r²SCAN run on TcVN₄H₄ (No. 51) finished: V/N = 8 Å³/atom